DFT results

r2SCAN meta-GGA run on Mg5PtAu6 [Immm] finished: optical dielectric constant (real part, 633 nm) = -15, imaginary part of the dielectric constant at a wavelength of 633 nm = 14
r2SCAN+rVV10 run on Sn3IrS8 [C2/m] finished: optical dielectric constant (real part, 633 nm) = 9.4, imaginary part of the dielectric constant at a wavelength of 633 nm = 0.82
r2SCAN meta-GGA run on La2Pt4GaAl [P-3m1, trigonal] finished: optical dielectric constant (real part, 633 nm) = -3.2, imaginary part of the dielectric constant at a wavelength of 633 nm = 9.7
r2SCAN meta-GGA run on SrIn2Sn [P21/m] finished: optical dielectric constant (real part, 633 nm) = 0.87, imaginary part of the dielectric constant at a wavelength of 633 nm = 27
r2SCAN meta-GGA run on Ti4ZnN2 [Cmcm, orthorhombic] finished: optical dielectric constant (real part, 633 nm) = 2.2, imaginary part of the dielectric constant at a wavelength of 633 nm = 21
r2SCAN meta-GGA run on Sc2Ni6Ga [C2/m] finished: optical dielectric constant (real part, 633 nm) = -5.0, imaginary part of the dielectric constant at a wavelength of 633 nm = 21
r2SCAN meta-GGA run on V3AuC [Pm-3m, cubic] finished: optical dielectric constant (real part, 633 nm) = 1.5, imaginary part of the dielectric constant at a wavelength of 633 nm = 28
r2SCAN meta-GGA run on SrMg4Pd [Pmma, orthorhombic] finished: optical dielectric constant (real part, 633 nm) = -10, imaginary part of the dielectric constant at a wavelength of 633 nm = 12
r2SCAN meta-GGA run on Sr2NiPt3Ga4 [P-4m2] finished: optical dielectric constant (real part, 633 nm) = -11, imaginary part of the dielectric constant at a wavelength of 633 nm = 16
r2SCAN meta-GGA run on Y3Ir2 [R-3c, rhombohedral] finished: optical dielectric constant (real part, 633 nm) = 4.1, imaginary part of the dielectric constant at a wavelength of 633 nm = 17
r2SCAN meta-GGA run on MgCu6Zn6 [Immm, orthorhombic] finished: optical dielectric constant (real part, 633 nm) = -23, imaginary part of the dielectric constant at a wavelength of 633 nm = 23
r2SCAN meta-GGA run on Ba2Ag3In6 [P-62m, hexagonal] finished: optical dielectric constant (real part, 633 nm) = -5.7, imaginary part of the dielectric constant at a wavelength of 633 nm = 17
r2SCAN meta-GGA run on VNi9Ga2 [P4/mmm] finished: optical dielectric constant (real part, 633 nm) = -13, imaginary part of the dielectric constant at a wavelength of 633 nm = 32
r2SCAN meta-GGA run on Hf2Co3Ga [P6_3/mmc, hexagonal] finished: optical dielectric constant (real part, 633 nm) = 0.60, imaginary part of the dielectric constant at a wavelength of 633 nm = 24
r2SCAN meta-GGA run on Ta2Rh5Al [Pbam, orthorhombic] finished: optical dielectric constant (real part, 633 nm) = 18, imaginary part of the dielectric constant at a wavelength of 633 nm = 26
r2SCAN meta-GGA run on NbPd7 [I4/mmm, tetragonal] finished: optical dielectric constant (real part, 633 nm) = -11, imaginary part of the dielectric constant at a wavelength of 633 nm = 32
r2SCAN meta-GGA run on Cu6ZnGa2 [C2/m] finished: optical dielectric constant (real part, 633 nm) = -14, imaginary part of the dielectric constant at a wavelength of 633 nm = 12
r2SCAN meta-GGA run on Ca2Pt7InP3 [I-4m2, tetragonal] finished: optical dielectric constant (real part, 633 nm) = -1.8, imaginary part of the dielectric constant at a wavelength of 633 nm = 21
r2SCAN meta-GGA run on Mg3Pd2Ga2 [R-3m] finished: optical dielectric constant (real part, 633 nm) = -6.9, imaginary part of the dielectric constant at a wavelength of 633 nm = 17
r2SCAN meta-GGA run on Ni7SnSb2 [I4/mmm, tetragonal] finished: optical dielectric constant (real part, 633 nm) = -11, imaginary part of the dielectric constant at a wavelength of 633 nm = 16
r2SCAN meta-GGA run on Zn2In2Sn [P4/mbm] finished: optical dielectric constant (real part, 633 nm) = -42, imaginary part of the dielectric constant at a wavelength of 633 nm = 19
r2SCAN meta-GGA run on Ni2Sb3As [Pm, monoclinic] finished: optical dielectric constant (real part, 633 nm) = 3.8, imaginary part of the dielectric constant at a wavelength of 633 nm = 36
r2SCAN meta-GGA run on NdNiGa2 [Cmmm, orthorhombic] finished: optical dielectric constant (real part, 633 nm) = -2.5, imaginary part of the dielectric constant at a wavelength of 633 nm = 13
r2SCAN meta-GGA run on YNiP [P-6m2] finished: optical dielectric constant (real part, 633 nm) = -1.3, imaginary part of the dielectric constant at a wavelength of 633 nm = 11
r2SCAN meta-GGA run on Sr3Mg4In4 [Immm, orthorhombic] finished: optical dielectric constant (real part, 633 nm) = 1.4, imaginary part of the dielectric constant at a wavelength of 633 nm = 29
r2SCAN meta-GGA run on YPd4In2Al [R-3m, rhombohedral] finished: optical dielectric constant (real part, 633 nm) = -8.1, imaginary part of the dielectric constant at a wavelength of 633 nm = 8.3
r2SCAN meta-GGA run on ZrPt2Zn [Fm-3m, cubic] finished: optical dielectric constant (real part, 633 nm) = -4.5, imaginary part of the dielectric constant at a wavelength of 633 nm = 5.9
r2SCAN meta-GGA run on HfTi2Mo [Immm, orthorhombic] finished: optical dielectric constant (real part, 633 nm) = 4.0, imaginary part of the dielectric constant at a wavelength of 633 nm = 22
r2SCAN meta-GGA run on TiNbZnIn [Pmmm, orthorhombic] finished: optical dielectric constant (real part, 633 nm) = 1.8, imaginary part of the dielectric constant at a wavelength of 633 nm = 18
r2SCAN meta-GGA run on Ba3Ag2Sn7 [Cmmm, orthorhombic] finished: optical dielectric constant (real part, 633 nm) = -5.4, imaginary part of the dielectric constant at a wavelength of 633 nm = 16
r2SCAN meta-GGA run on MgPd8Al2 [Immm] finished: optical dielectric constant (real part, 633 nm) = -5.5, imaginary part of the dielectric constant at a wavelength of 633 nm = 19
r2SCAN meta-GGA run on Ti4Sn2CO [P-3m1, trigonal] finished: optical dielectric constant (real part, 633 nm) = -0.51, imaginary part of the dielectric constant at a wavelength of 633 nm = 16